{"compound": "surface reaction CH3OH_ads → CH3_ads + OH_ads on Mo(110) with a Br precoverage of 6.2 × 10¹⁴ atoms/cm²", "system": "1.12 nm² surface supercell", "method": "optB88-vdW//rev-vdW-DF2", "remark": "not checked against measurements", "surface reaction energy ΔE, each adsorbate in its own cell [eV]": -1.34}
{"compound": "a-MoO3 surface (4.1 OH nm⁻²) representing the native oxide of molybdenum", "system": "reaction C2H5O* → C2H4O + H* at a full inhibitor layer of ethanol (bound by EtOH + OH* → C2H5O* + H2O; 3.4 per nm²), 1.46 nm² surface unit cell", "method": "r2SCAN+rVV10", "remark": "this method missed its lab check on layers' densities and losses; one patch of a glass that a learned potential made", "energy change of reaction, with the gaseous product released from the surface [eV]": 1.26}
{"compound": "methylated amorphous SiO2 (a model of SiOCH), with 2.8 Si-CH3 and 1.4 OH per nm²", "system": "reaction BuCHCH2 → C6H12(CH3)* (in which the surface's Si-C bond parts, with what it took from the surface in brackets; BuCHCH2 = 1-hexene), 1.45 nm² cell", "method": "HSE06-D3(BJ)//r2SCAN+rVV10", "remark": "not checked against measurements; one patch of a glass that a learned potential made; the slab may have a lower form", "adsorbed-product state energy with respect to the isolated reactants [eV]": -1.27}
{"compound": "the reaction cyclo[C(CH)CCHCHCH]* → CHCCHCHCHC* on Pt(111)", "method": "optB88-vdW//rev-vdW-DF2", "remark": "not checked against measurements", "surface reaction energy ΔE, each adsorbate in its own cell [eV]": -0.55}
{"compound": "silicon-rich amorphous SiN:H network in which H makes up 13% of the atoms (Si52N56H16 cell)", "system": "reaction Si-N + HF → Si-F + H-N of one molecule with one Si-N bond, single representative site, d(Si–N) = 1.75 Å, attacked Si coordination: 1 H + 3 N, leaving N coordination: 3 Si, ∠Si–N–Si = 108° and 125° to the breaking bond", "method": "rev-vdW-DF2 on r2SCAN+rVV10 geometries", "remark": "the same calculation in r2SCAN+rVV10 missed its lab check on reaction energies; the glass is a bond-switching model; the attacked bond doesn't fully break", "overall reaction energy from the free gas molecule and guest-free glass to the product (negative if downhill) [eV]": 0.34}
{"compound": "Cu2O(100) with a bridging OH density of 5.6 nm⁻², as a model of the native oxide on Cu", "system": "reaction Mo(MeCp)(CO)2(NO) → C8H6MoNO3* + H* (by C-H scission; Mo(MeCp)(CO)2(NO) = dicarbonyl(methylcyclopentadienyl)(nitrosyl)molybdenum), 1.43 nm² surface unit cell", "method": "rev-vdW-DF2//r2SCAN+rVV10", "remark": "not checked against measurements", "energy change from isolated reactants to adsorbed products, surface annealed [eV]": 0.02}
{"compound": "cleavage of iodine from surface-bound SiHI2, with SiHI and I both staying adsorbed, on tetragonal WSi2(112) terminated by silicon", "method": "optB88-vdW//rev-vdW-DF2", "remark": "not checked against measurements", "surface reaction energy ΔE, each adsorbate in its own cell [eV]": -0.47}
{"compound": "CH3C(CH2)N(a) → CH2C(CH2)N(a) + H(a) on the Si-terminated (10-12) face of TaSi2", "method": "RPBE//rev-vdW-DF2", "remark": "not checked against measurements; the surface itself rearranges", "surface reaction energy ΔE, each adsorbate in its own cell [eV]": 0.30}
{"compound": "reaction MoH(Cp)* → Mo(Cp)* + H* on Si-terminated Mo3Si(110)", "method": "RPBE//rev-vdW-DF2", "remark": "this method puts whole depositions too far uphill", "surface reaction energy ΔE, each adsorbate in its own cell [eV]": 0.15}
{"compound": "amorphous HfO2 surface bearing 6.7 OH groups per nm²", "system": "reaction O-H* + Ru(tmm)(CO)3 → O-Ru(CO)3(tmm·H)* (Ru(tmm)(CO)3 = tricarbonyl(trimethylenemethane)ruthenium) at a full inhibitor layer of (dimethylamino)trimethylsilane (bound by SiMe3(NMe2) + H* → SiC3H9* + C2H7N; 2.5 per nm²), 1.19 nm² surface unit cell", "method": "r2SCAN+rVV10", "remark": "not checked against measurements; one patch of a glass that a learned potential made", "adsorbed-product state energy with respect to the isolated reactants [eV]": 0.47}
{"compound": "surface reaction CH2C(ads) + O(ads) → CHC(ads) + OH(ads) on Rh(111)", "method": "RPBE//rev-vdW-DF2", "remark": "not checked against measurements", "surface reaction energy ΔE, each adsorbate in its own cell [eV]": 0.79}
{"compound": "amorphous WO3 with 4.1 OH per nm² (a model of tungsten's native oxide)", "system": "reaction BuPO3H2 → O2P(OH)Bu* + H* (by O-H scission; BuPO3H2 = butylphosphonic acid), 1.46 nm² cell", "method": "optB88-vdW//r2SCAN+rVV10", "remark": "not checked against measurements; one patch of a glass that a learned potential made; the product is barely a minimum", "adsorbed-product state energy with respect to the isolated reactants [eV]": -1.27}
{"compound": "Ir(111) with a terrace F coverage of 1.0 nm⁻²", "system": "etch step *IrF + *F → IrF2(g) (the Ir is an adatom, and takes F from the terrace), surface unit cell of 1.02 nm²", "method": "RPBE//r2SCAN+rVV10", "remark": "not checked against measurements", "reaction energy to the adsorbed products, before desorption [eV]": 0.19}
{"compound": "a-Si2N2O with coverages of 1.7 nm⁻² for NH2, 3.4 nm⁻² for OH and 3.4 nm⁻² for NH", "system": "etch step (*NH)2(*O)Si(OH) + HF(g) → (*NH)2(*O)SiF + H2O(g) (HF replacing OH, with a neighbouring group of the surface as the proton's relay), central Si with r(Si–O) = 1.62, 1.66 Å and r(Si–N) = 1.70, 1.73 Å before reaction, scissile bond 1.62 Å, A_cell = 1.18 nm²", "method": "RPBE//r2SCAN+rVV10", "remark": "not checked against measurements; its edge-sharing tetrahedra may be unusually reactive; one patch of a glass that a learned potential made; one site of one small amorphous model; the surface is metastable, as it has a lower form", "reaction energy ΔEr (free reactants → free products) [eV]": -0.38}
{"compound": "clean Si(001)-2×1", "system": "reaction Al (second layer) + Si (top layer) → Al (top layer) + Si (second layer) (direct exchange between the top two layers; the two bonded atoms swap places directly, with no adatom or vacancy to help), 2.36 nm² cell", "method": "HSE06-D3(BJ)//r2SCAN+rVV10", "remark": "not checked against measurements; its electronic state is in doubt", "reaction energy, E(products) − E(reactants) [eV]": -0.38, "best-site reaction energy to the product, among the sites sampled [eV]": -0.59}
{"compound": "*CNH → *NH + *C on δ-Ni2Si(100) (Ni-terminated, cell axes b < a < c)", "method": "optB88-vdW//rev-vdW-DF2", "remark": "not checked against measurements", "surface reaction energy ΔE, each adsorbate in its own cell [eV]": 0.83}
{"compound": "bare Cu(111)", "system": "reaction Ru(EtCp)2 → C14H17Ru* + H* (by C-H scission; Ru(EtCp)2 = bis(ethylcyclopentadienyl)ruthenium) at a full inhibitor layer of 1,3-dimethylimidazol-2-ylidene (bound by IMe → C5H7N2* + ½ H2; 3.4 per nm²), 1.48 nm² cell", "method": "rev-vdW-DF2//r2SCAN+rVV10", "remark": "not checked against measurements; the inhibitors move aside, over an unknown barrier", "adsorbed-product state energy with respect to the isolated reactants [eV]": 1.63}
{"compound": "hydrogenated amorphous silicon carbonitride (a-SiCN:H, 39 at.% H, Si36N22C28H54 cell)", "system": "reaction Si-N + CH3OH → Si-OCH3 + H-N of one molecule with one Si-N bond, attack at Si bearing 1 N and 3 C, one 1.77 Å bond chosen as representative, leaving N attached to 3 Si with its other bonds 113° and 119° from it", "method": "r2SCAN on r2SCAN+rVV10 geometries", "remark": "the same calculation in r2SCAN+rVV10 missed its lab check on reaction energies; the glass is a bond-switching model", "overall reaction energy from the free gas molecule and guest-free glass to the product (negative if downhill) [eV]": 0.77}
{"compound": "dissociation of adsorbed CH3CH2I into adsorbed C2H5 and I on Ni(111)", "method": "RPBE//rev-vdW-DF2", "remark": "not checked against measurements", "surface reaction energy ΔE, each adsorbate in its own cell [eV]": -0.80}
{"compound": "SiClN(CH3)2 dissociation into N(CH3)2 and SiCl on the Si-terminated (011) surface of MnP-type RhSi (lattice axes b < a < c)", "method": "r2SCAN+rVV10//rev-vdW-DF2", "remark": "not checked against measurements", "surface reaction energy ΔE, each adsorbate in its own cell [eV]": 0.69}
{"compound": "step Al(CH3)(ad) + H(ad) → Al(ad) + CH4(ad) on the Al termination of RuAl(100)", "method": "RPBE//rev-vdW-DF2", "remark": "this method puts whole depositions too far uphill", "surface reaction energy ΔE, each adsorbate in its own cell [eV]": -0.46}
{"compound": "amorphous TiO2 surface bearing 4.1 OH groups per nm²", "system": "reaction OH* + BuSH → SBu* + H2O (BuSH = butanethiol), 1.46 nm² surface unit cell", "method": "optB88-vdW//r2SCAN+rVV10", "remark": "not checked against measurements; one patch of a glass that a learned potential made", "adsorbed-product state energy with respect to the isolated reactants [eV]": -0.81, "net reaction energy with reactants and products at infinite separation [eV]": -0.14, "gaseous product desorption energy [eV]": 0.67}
{"compound": "otherwise H-covered Si0.75Ge0.25(001)-2×1, strained to the lattice of Si (−1.0%)", "system": "reaction Cl* + H* → HCl(g) (recombinative desorption) at neighbouring atoms of two dimers in one row (Ge-Cl and Ge-H), 2.36 nm² cell", "method": "HSE06-D3(BJ)//r2SCAN+rVV10", "remark": "not checked against measurements; one random arrangement of the alloy", "net reaction energy to the desorbed, separated products [eV]": 2.45}
{"compound": "reaction Ni(acac)* + H* → Ni* + Hacac* on Si-terminated NiSi2(111)", "system": "Hacac: acetylacetone (enol), acac: acetylacetonate", "method": "r2SCAN+rVV10//rev-vdW-DF2", "remark": "this method puts whole depositions too far uphill", "surface reaction energy ΔE, each adsorbate in its own cell [eV]": 0.45}
{"compound": "Ti(NH3)F4*-to-Ti(NH2)(HF)F3* step over the N/Ti-terminated TiN(100) facet", "method": "rev-vdW-DF2", "remark": "this method puts whole depositions too far uphill", "surface reaction energy ΔE, each adsorbate in its own cell [eV]": 1.30}
{"compound": "surface reaction Al(CH3CH(CH2)CH3)2(Me-amd)(ads) → Al(CH3CH(CH2)CH3)2(ads) + Me-amd(ads) on IrAl(110) with Al/Ir termination", "system": "Me-amd: N,N'-dimethylacetamidinate", "method": "RPBE//rev-vdW-DF2", "remark": "this method puts whole depositions too far uphill", "surface reaction energy ΔE, each adsorbate in its own cell [eV]": -0.20}
{"compound": "otherwise clean Si(001)-2×1 with one Ge atom in the nearest like top site not bonded to the site", "system": "reaction BH2* → BH* + H* (decomposition of an adsorbed fragment; the group's H moves to a surface Si atom that is three or more bonds from its site, and its B atom bonds to a surface Si atom that is two bonds from its site) at the two atoms of one dimer (Si-BH2 and Si-H), surface cell area 2.36 nm²", "method": "RPBE//r2SCAN+rVV10", "remark": "not checked against measurements; a bare dimer is flat rather than buckled in some state; the surface rearranged as it relaxed", "reaction energy, E(products) − E(reactants) [eV]": -0.27, "best-site reaction energy to the product, among the sites sampled [eV]": -0.64}
{"compound": "otherwise clean Si(001)-2×1", "system": "reaction Ge2H5* → GeH2* + GeH3* (decomposition of an adsorbed fragment; the group's GeH3 moves to a surface Si atom that is two bonds from its site, and its Ge atom bonds to a surface Si atom that is three or more bonds from its site) at the two atoms of one dimer (Si-Ge2H5 and Si-H), 2.36 nm² cell", "method": "HSE06-D3(BJ)//r2SCAN+rVV10", "remark": "not checked against measurements; the surface rearranged as it relaxed", "best-site reaction energy to the product, among the sites sampled [eV]": -0.80}
{"compound": "hydrogenated amorphous silicon carbide (a-SiC:H, 42 at.% H, Si40C44H60 cell)", "system": "reaction Si-CH3 + H2 → Si-H + CH4 of one molecule with one Si-CH3 bond, at one 1.88 Å bond picked for a low transition state and for a low product, with the attacked Si bonded to 2 C and 2 Si, and the leaving C to 3 H and 1 Si at angles of 108°, 109° and 114° to the bond", "method": "PBE0-D3(BJ) on r2SCAN+rVV10 geometries", "remark": "the same calculation in r2SCAN+rVV10 missed its lab check on reaction energies; the glass is a bond-switching model", "reaction energy ΔE (from the isolated molecule and bare glass, byproduct released as gas, negative if favorable) [eV]": -0.47}
{"compound": "otherwise clean In0.25Ga0.75N(10-10) surface", "system": "reaction CH3* + H* → CH4(g) (recombinative desorption) at two bonded surface atoms (Ga-CH3 and N-H), surface cell area 1.39 nm²", "method": "rev-vdW-DF2//r2SCAN+rVV10", "remark": "not checked against measurements; one random arrangement of the alloy", "net reaction energy to the desorbed, separated products [eV]": 1.44, "reaction energy to the adsorbed products, before desorption [eV]": 1.24, "ΔE_des of the gaseous product [eV]": 0.19}
{"compound": "the reaction CO* → C* + O* on Al/Ni-terminated NiAl(110) precovered with 4.3 CO per nm²", "system": "0.94 nm² cell", "method": "optB88-vdW//rev-vdW-DF2", "remark": "not checked against measurements", "surface reaction energy ΔE, each adsorbate in its own cell [eV]": -0.49}
{"compound": "amorphous Si3N4 with 4.3×10¹⁴ cm⁻² NH2 and 4.3×10¹⁴ cm⁻² NH", "system": "reaction Mo(CO)6 → Mo(CO)5* + CO at a full inhibitor layer of HCOOH (bound by HCOOH + NH2* → CHO2* + NH3; 4.3 per nm²), 1.16 nm² surface unit cell", "method": "rev-vdW-DF2//r2SCAN+rVV10", "remark": "not checked against measurements; its edge-sharing tetrahedra may be unusually reactive; one patch of a glass that a learned potential made; the slab has a lower form", "adsorbed-product state energy with respect to the isolated reactants [eV]": 0.66}